Simulation summary

When germanium–germanium bond cleavage of GeH(OH)2–GeH3 by HF with H3O⁺ in water, modelling germanium (associative mechanism, 3 additional explicit waters, preformed etchant complex at 1 mol/L) is calculated with ωB97M-V/C-PCM//B3LYP-D4 (remark: this method missed its lab check; the change with temperature is unreliable; ωB97M-V's barriers for Ge and SiGe are far above those from measured etch rates), the log10 of the reaction rate per bond in 1/s from the Eyring equation at 80 °C with the preassociated etchant complex at 1 M is -14.9.
We ran ωB97M-V/C-PCM//B3LYP-D4 on the cleavage of the Si-H bond of SiH2(GeH3)-H (a cluster model of SiGe) by HF with H3O⁺ in aqueous solution (direct reaction with 1 M pre-associated etchant without forming an adduct, 3 extra explicit solvent waters) (remark: this method missed its lab check; the change with temperature is unreliable) and found that its log10 of the reaction rate per bond in 1/s from the Eyring equation at 80 °C with the preassociated etchant complex at 1 M is -5.0.
We ran ωB97M-V/C-PCM//B3LYP-D4 on the wet-etch step in which H3PO4 in water breaks the Ta-O bond of the Ta2O5 cluster model TaO(OH)2-OTaO(OH)2 (1 M etchant, 4 more waters treated explicitly, bond from the metal to the incoming group forms first) (remark: this method missed its lab check; the change with temperature is unreliable; the metal has fewer neighbors than in many solids, so may react far more easily than its film; the metal may hold too few waters; ωB97M-V's barriers on metals are below measured ones; forms with a further bridge, which can be much lower, were left out) and found that its decadic logarithm of the Eyring–Polanyi rate per bond in s⁻¹ at 80 °C with etchant at 1 mol dm⁻³ is 1.4 and its decadic logarithm of the Eyring–Polanyi rate per bond in s⁻¹ at 160 °C with etchant at 1 mol dm⁻³ is 3.4.
We ran r²SCAN-D4/SMD//B3LYP-D4 on H2O2/NH3 oxidation of the Ge-Ge bond in Ge(GeH3)2(OH)-GeH3, a cluster model of germanium, in water (extra explicit H2O: 3, etchant: 1 M and preassociated, oxidation: multistep) (remark: this method missed its lab check; the change with temperature is unreliable; ωB97M-V's barriers for Ge and SiGe are far above those from measured etch rates) and found that its log10 of the reaction rate per bond in 1/s from the Eyring equation at 80 °C with the preassociated etchant complex at 1 M is 1.6.
We ran ωB97M-V/C-PCM//B3LYP-D4 on the attack by the O atom of aqueous NH2OH on WO3 (modeled by the WO2(OH)-OWO2OH cluster) with rupture of the W–O bond (1 M etchant, 3 more waters treated explicitly, bond from the metal to the incoming group forms first) (remark: this method missed its lab check; the change with temperature is unreliable; the metal has fewer neighbors than in many solids, so may react far more easily than its film; the metal may hold too few waters; ωB97M-V's barriers on metals are below measured ones; forms with a further bridge, which can be much lower, were left out) and found that its decadic logarithm of the Eyring–Polanyi rate per bond in s⁻¹ at 80 °C with etchant at 1 mol dm⁻³ is 6.0.
When the aqueous oxidation of the Si-H bond of Si-H on the dimer of a nine-atom cage cut from Si(100) and capped with H (a cluster model of silicon) by peracetic acid (oxidation by a one-step mechanism, 1 mol dm⁻³ etchant, 3 explicit water molecules added) is calculated with PBE0-D3(BJ)/SMD//B3LYP-D4 (remark: this method missed its lab check; another saddle is lower in this method), the decadic logarithm of the Eyring–Polanyi rate per bond in s⁻¹ at 25 °C with etchant at 1 mol dm⁻³ is -7.6.
We ran ωB97M-V/C-PCM//B3LYP-D4 on the cleavage of the Si–Si bond in the Si cluster model SiH(SiH3)2-SiH3 by aqueous HF2⁻ (plus 2 explicit H2O, etchant conc. 1 M, proceeding associatively) (remark: this method missed its lab check; the change with temperature is unreliable) and found that its decadic logarithm of the Eyring–Polanyi rate per bond in s⁻¹ at 80 °C with etchant at 1 mol dm⁻³ is -4.3.
When the HF2⁻-induced splitting of the Si–Si linkage in Si(SiH3)2F-SiH3 (a molecular model of silicon) in water with NH4⁺ present (associative mechanism, 3 additional explicit waters, preformed etchant complex at 1 mol/L) is calculated with r²SCAN-D4/SMD//B3LYP-D4 (remark: this method missed its lab check; the change with temperature is unreliable), the log10 of the reaction rate per bond in 1/s from the Eyring equation at 80 °C with the preassociated etchant complex at 1 M is -0.9.
When the aqueous oxidation of the Si-Si bond of Si(OH)-Si at a corner of a ten-atom cage cut from silicon and capped with H, as on a (111) face (a cluster model of silicon) by H2SO5 (extra explicit H2O: 3, etchant: 1 M and preassociated, oxidation: multistep) is calculated with r²SCAN-D4/SMD//B3LYP-D4 (remark: this method missed its lab check; the change with temperature is unreliable), the log10 of the reaction rate per bond in 1/s from the Eyring equation at 80 °C with the preassociated etchant complex at 1 M is 0.6 and the log10 of the reaction rate per bond in 1/s from the Eyring equation at 130 °C with the preassociated etchant complex at 1 M is 0.9.
We ran ωB97M-V/C-PCM//B3LYP-D4 on the aqueous-phase oxidation of Cd(OH)(H2O)2-TeH (a model cluster for CdTe) with H2O2 at the Cd-Te bond (explicit solvation by 3 extra waters, 1 molar etchant, oxidation in more than one elementary step) (remark: this method missed its lab check; the change with temperature is unreliable; B3LYP-D4 and ωB97M-V disagree, so the saddle may be misplaced; probably too high, as this functional overestimates saddles with a long O-O bond; the metal has fewer neighbors than in many solids, so may react far more easily than its film; the metal may hold too few waters; ωB97M-V's barriers on metals are below measured ones) and found that its decadic logarithm of the Eyring–Polanyi rate per bond in s⁻¹ at 80 °C with etchant at 1 mol dm⁻³ is -2.1.
When the aqueous cleavage of the Si-C bond of Si(OH)F2-CH2SiH3 (a cluster model of SiC or SiCO) by water (helped by ethylenediamine) (plus 3 explicit H2O, etchant conc. 1 M, proceeding associatively) is calculated with LC-ωPBE-D3(BJ)/SMD//B3LYP-D4 (remark: this method missed its lab check; the change with temperature is unreliable), the decadic logarithm of the Eyring–Polanyi rate per bond in s⁻¹ at 80 °C with etchant at 1 mol dm⁻³ is -7.5.
We ran DLPNO-CCSD(T)/CBS//B3LYP-D4 plus ωB97M-V/SMD solvation on Si-H bond cleavage in Si(CH3)3-H, a cluster model of H-rich SiC or SiCO, by aqueous OH⁻ (plus 3 explicit H2O, etchant conc. 1 M, proceeding associatively) (remark: this method missed its lab check; the change with temperature is unreliable) and found that its decadic logarithm of the Eyring–Polanyi rate per bond in s⁻¹ at 80 °C with etchant at 1 mol dm⁻³ is -1.1.
When the silicon nitride wet-etch step in which aqueous H3O⁺ breaks the Si-N bond of the model cluster Si(OH)3-NHSiH3 by acid hydrolysis (plus 2 explicit H2O, etchant conc. 1 M, proceeding associatively) is calculated with PBE0-D3(BJ)/SMD//B3LYP-D4 (remark: this method missed its lab check; the change with temperature is unreliable; ωB97M-V's Si-N barriers are far below those from measured etch rates), the decadic logarithm of the Eyring–Polanyi rate per bond in s⁻¹ at 80 °C with etchant at 1 mol dm⁻³ is 6.1 and the decadic logarithm of the Eyring–Polanyi rate per bond in s⁻¹ at 160 °C with etchant at 1 mol dm⁻³ is 5.6.
When the cleavage of the Ti–O bond of the titanium silicate cluster model TiF3-OSi(OH)3 by OH⁻ in water (reactants plus 3 explicit H2O, etchant conc. 1 M, hydrolysis route) is calculated with LC-ωPBE-D3(BJ)/SMD//B3LYP-D4 (remark: this method missed its lab check; the change with temperature is unreliable; the metal has fewer neighbors than in many solids, so may react far more easily than its film; the metal may hold too few waters; ωB97M-V's barriers on metals are below measured ones; forms with a further bridge, which can be much lower, were left out), the decadic logarithm of the Eyring–Polanyi rate per bond in s⁻¹ at 80 °C with etchant at 1 mol dm⁻³ is 9.9.
When the cleavage of the Si–H bond in SiH(SiH3)(OH)-H (Si cluster model) by aqueous OH⁻ (plus 3 explicit H2O, etchant conc. 1 M, proceeding associatively) is calculated with r²SCAN-D4/SMD//B3LYP-D4 (remark: this method missed its lab check; the change with temperature is unreliable), the decadic logarithm of the Eyring–Polanyi rate per bond in s⁻¹ at 80 °C with etchant at 1 mol dm⁻³ is 4.7.
When H3PO4-assisted aqueous Si–N bond hydrolysis at SiF2-NH in the cyclic silicon nitride cluster model SiF2NH(SiH2NH)3 (plus 3 explicit H2O, etchant conc. 1 M, proceeding associatively) is calculated with PBE0-D3(BJ)/SMD//B3LYP-D4 (remark: this method missed its lab check; the change with temperature is unreliable; ωB97M-V's Si-N barriers are far below those from measured etch rates), the decadic logarithm of the Eyring–Polanyi rate per bond in s⁻¹ at 80 °C with etchant at 1 mol dm⁻³ is 2.0 and the decadic logarithm of the Eyring–Polanyi rate per bond in s⁻¹ at 160 °C with etchant at 1 mol dm⁻³ is 4.1.
We ran LC-ωPBE-D3(BJ)/SMD//B3LYP-D4 on the cleavage of the Ge–O bond by HF in water for the GeF3-OSiH3 cluster model of oxidized SiGe (plus 3 explicit H2O, etchant conc. 1 M, proceeding associatively) (remark: this method missed its lab check; the change with temperature is unreliable) and found that its decadic logarithm of the Eyring–Polanyi rate per bond in s⁻¹ at 80 °C with etchant at 1 mol dm⁻³ is 6.7.
We ran ωB97M-V/C-PCM//B3LYP-D4 on Si-N bond scission by aqueous H3PO4 in Si(NH2)2F-NHSiH3 (a model cluster for Si3N4) (plus 6 explicit H2O, etchant conc. 1 M, proceeding associatively) (remark: this method missed its lab check; the change with temperature is unreliable; probably overstates the barrier, as another protonated group would leave first; ωB97M-V's Si-N barriers are far below those from measured etch rates) and found that its decadic logarithm of the Eyring–Polanyi rate per bond in s⁻¹ at 80 °C with etchant at 1 mol dm⁻³ is 6.7 and its decadic logarithm of the Eyring–Polanyi rate per bond in s⁻¹ at 160 °C with etchant at 1 mol dm⁻³ is 6.3.
When the wet-etch step in which HF in water breaks the Y-O bond of the Y2O3 cluster model YCl2(H2O)-OY(OH)2(H2O) (1 M etchant, 3 more waters treated explicitly, bond from the metal to the incoming group forms first) is calculated with ωB97M-V/C-PCM//B3LYP-D4 (remark: this method missed its lab check; the change with temperature is unreliable; another path, with a much lower barrier, may be taken instead; the metal has fewer neighbors than in many solids, so may react far more easily than its film; the metal may hold too few waters; ωB97M-V's barriers on metals are below measured ones; forms with a further bridge, which can be much lower, were left out), the decadic logarithm of the Eyring–Polanyi rate per bond in s⁻¹ at 80 °C with etchant at 1 mol dm⁻³ is 3.7.
When the aqueous cleavage of the Si-O bond of Si(OSiH3)2(O⁻)-OSiH3 (a cluster model of SiO2 in an alkali) by OH⁻ (plus 3 explicit H2O, etchant conc. 1 M, proceeding associatively) is calculated with r²SCAN-D4/SMD//B3LYP-D4 (remark: this method missed its lab check; the change with temperature is unreliable; continuum solvation is poor at so high a charge), the decadic logarithm of the Eyring–Polanyi rate per bond in s⁻¹ at 80 °C with etchant at 1 mol dm⁻³ is 0.6.
We ran LC-ωPBE-D3(BJ)/SMD//B3LYP-D4 on the rupture of the Si–N linkage of Si(OH)3–NHSi(NH2)3 (a molecular model of silicon nitride) on reaction with the F⁻ ion in water (plus 3 explicit H2O, etchant conc. 1 M, proceeding associatively) (remark: this method missed its lab check; the change with temperature is unreliable; ωB97M-V's Si-N barriers are far below those from measured etch rates) and found that its decadic logarithm of the Eyring–Polanyi rate per bond in s⁻¹ at 80 °C with etchant at 1 mol dm⁻³ is 0.1.
When the aqueous oxidation of the Ge-Ge bond of GeH(GeH3)2-GeH3 (a cluster model of germanium) by H2O2 with F⁻ (3 further explicit waters, etchant at 1 mol/L, its parts already together, one-step oxidation) is calculated with PBE0-D3(BJ)/SMD//B3LYP-D4 (remark: this method missed its lab check; the change with temperature is unreliable; ωB97M-V's barriers for Ge and SiGe are far above those from measured etch rates), the log10 of the reaction rate per bond in 1/s from the Eyring equation at 80 °C with the preassociated etchant complex at 1 M is -11.2.
When the cleavage of the Si–Cl bond in SiH3-Cl by aqueous HF (plus 3 explicit H2O, etchant conc. 1 M, proceeding associatively) is calculated with DLPNO-CCSD(T)/CBS//B3LYP-D4 plus ωB97M-V/SMD solvation (remark: this method missed its lab check; the change with temperature is unreliable), the decadic logarithm of the Eyring–Polanyi rate per bond in s⁻¹ at 80 °C with etchant at 1 mol dm⁻³ is 6.5.
We ran DLPNO-CCSD(T)/CBS//B3LYP-D4 plus ωB97M-V/SMD solvation on the rupture of the Si–N linkage of Si(NH2)2(OH)–NHSiH3 (a molecular model of silicon nitride) on reaction with the F⁻ ion in water (plus 2 explicit H2O, etchant conc. 1 M, proceeding associatively) (remark: this method missed its lab check; the change with temperature is unreliable; ωB97M-V's Si-N barriers are far below those from measured etch rates) and found that its decadic logarithm of the Eyring–Polanyi rate per bond in s⁻¹ at 80 °C with etchant at 1 mol dm⁻³ is 1.7.